Computed values

According to scalar-relativistic Hartree-Fock, the isolated neutral He–Mo diatomic system (vs. Ecm, classical scattering on the repulsive part of V(r), lowest state found) (remark: not checked against measurements) has an elastic momentum-transfer cross section Qm at 100 eV of 1.65 Å², an elastic momentum-transfer cross section Qm at 300 eV of 0.820 Å², an elastic momentum-transfer cross section Qm at 1000 eV of 0.326 Å² and an elastic momentum-transfer cross section Qm at 3000 eV of 0.113 Å².

At the scalar-relativistic MP2 level, the isolated neutral Ni–Mo diatomic system (vs. Ecm, classical scattering on the repulsive part of V(r), lowest state found) (remark: not checked against measurements; less sure, as one determinant describes the pair poorly; far from CCSD(T), as second order isn't enough) shows an elastic momentum-transfer cross section Qm at 100 eV of 3.69 Å², an elastic momentum-transfer cross section Qm at 300 eV of 2.39 Å², an elastic momentum-transfer cross section Qm at 1000 eV of 1.37 Å² and an elastic momentum-transfer cross section Qm at 3000 eV of 0.738 Å².

According to scalar-relativistic CCSD(T), the isolated neutral B–Sb diatomic system (vs. Ecm, classical scattering on the repulsive part of V(r), lowest state found) (remark: not checked against measurements) has an elastic momentum-transfer cross section Qm at 100 eV of 2.67 Å², an elastic momentum-transfer cross section Qm at 300 eV of 1.49 Å², an elastic momentum-transfer cross section Qm at 1000 eV of 0.695 Å² and an elastic momentum-transfer cross section Qm at 3000 eV of 0.294 Å².

At the scalar-relativistic r²SCAN level, the isolated neutral Zn–Os diatomic system (vs. Ecm, classical scattering on the repulsive part of V(r), lowest state found) (remark: not checked against measurements) shows an elastic momentum-transfer cross section Qm at 100 eV of 4.40 Å², an elastic momentum-transfer cross section Qm at 300 eV of 2.83 Å², an elastic momentum-transfer cross section Qm at 1000 eV of 1.63 Å² and an elastic momentum-transfer cross section Qm at 3000 eV of 0.922 Å².

At the scalar-relativistic ωB97M-V level, the isolated neutral C–Ir diatomic system (vs. Ecm, classical scattering on the repulsive part of V(r), lowest state found) (remark: not checked against measurements) shows an elastic momentum-transfer cross section Qm at 100 eV of 2.53 Å², an elastic momentum-transfer cross section Qm at 300 eV of 1.60 Å², an elastic momentum-transfer cross section Qm at 1000 eV of 0.812 Å² and an elastic momentum-transfer cross section Qm at 3000 eV of 0.381 Å².

According to scalar-relativistic LDA, an isolated pair of neutral H and Ca atoms (lowest electronic state found, classical scattering by the repulsive part of the potential, by centre-of-mass energy) (remark: not checked against measurements) has an elastic momentum-transfer cross section Qm at 100 eV of 0.828 Å², an elastic momentum-transfer cross section Qm at 300 eV of 0.350 Å², an elastic momentum-transfer cross section Qm at 1000 eV of 0.102 Å² and an elastic momentum-transfer cross section Qm at 3000 eV of 0.0267 Å².

According to scalar-relativistic r²SCAN, the isolated neutral Te–Cs diatomic system (vs. Ecm, classical scattering on the repulsive part of V(r), lowest state found) (remark: not checked against measurements) has an elastic momentum-transfer cross section Qm at 100 eV of 6.50 Å², an elastic momentum-transfer cross section Qm at 300 eV of 3.99 Å², an elastic momentum-transfer cross section Qm at 1000 eV of 2.18 Å² and an elastic momentum-transfer cross section Qm at 3000 eV of 1.15 Å².

At the scalar-relativistic CCSD(T) level, an isolated pair of neutral Cl and Sb atoms (lowest electronic state found, classical scattering by the repulsive part of the potential, by centre-of-mass energy) (remark: not checked against measurements) shows an elastic momentum-transfer cross section Qm at 100 eV of 4.50 Å², an elastic momentum-transfer cross section Qm at 300 eV of 2.65 Å² and an elastic momentum-transfer cross section Qm at 1000 eV of 1.37 Å².

At the scalar-relativistic ωB97M-V level, an isolated pair of neutral Tc and Te atoms (lowest electronic state found, classical scattering by the repulsive part of the potential, by centre-of-mass energy) (remark: not checked against measurements) shows an elastic momentum-transfer cross section Qm at 100 eV of 5.48 Å², an elastic momentum-transfer cross section Qm at 300 eV of 3.49 Å², an elastic momentum-transfer cross section Qm at 1000 eV of 1.93 Å² and an elastic momentum-transfer cross section Qm at 3000 eV of 1.05 Å².

According to scalar-relativistic CCSD(T), an isolated pair of neutral Be and Al atoms (lowest electronic state found, classical scattering by the repulsive part of the potential, by centre-of-mass energy) (remark: not checked against measurements) has an elastic momentum-transfer cross section Qm at 100 eV of 1.55 Å², an elastic momentum-transfer cross section Qm at 300 eV of 0.734 Å², an elastic momentum-transfer cross section Qm at 1000 eV of 0.267 Å² and an elastic momentum-transfer cross section Qm at 3000 eV of 0.0832 Å².

At the scalar-relativistic PBE0 level, the isolated neutral Pd–Pt diatomic system (vs. Ecm, classical scattering on the repulsive part of V(r), lowest state found) (remark: not checked against measurements) shows an elastic momentum-transfer cross section Qm at 100 eV of 5.24 Å², an elastic momentum-transfer cross section Qm at 300 eV of 3.46 Å², an elastic momentum-transfer cross section Qm at 1000 eV of 2.05 Å² and an elastic momentum-transfer cross section Qm at 3000 eV of 1.17 Å².

According to scalar-relativistic LDA, the isolated neutral O–Cr diatomic system (vs. Ecm, classical scattering on the repulsive part of V(r), lowest state found) (remark: not checked against measurements) has an elastic momentum-transfer cross section Qm at 100 eV of 1.92 Å², an elastic momentum-transfer cross section Qm at 300 eV of 1.16 Å², an elastic momentum-transfer cross section Qm at 1000 eV of 0.576 Å² and an elastic momentum-transfer cross section Qm at 3000 eV of 0.241 Å².